First-principles data

Calculations on a Si atom (bonded to 2 O at 1.57 to 1.61 Å, 1 H at 1.67 Å and 1 N at 1.68 Å; bonded to the added H; 1.5 Å into the amorphous SiO2 from the interface at the Si face (0001) of 4H-SiC) at an O vacancy with added H (charge +1; 0.8 Å into the amorphous SiO2 from the interface at the Si face (0001) of 4H-SiC) in a stack of 4H-SiC with a nitrided SiO₂ dielectric on its polar faces with HSE06 ΔSCF (remark: atoms' shifts narrowly missed their lab check; one small model of the interface; a lower structure may be missing; the frozen core made Si's shifts 12% too large in test molecules; includes this model's interface dipole) yield a Si 2p binding energy minus its average over interior sites of the 4H-SiC without the defect of 2.79 eV.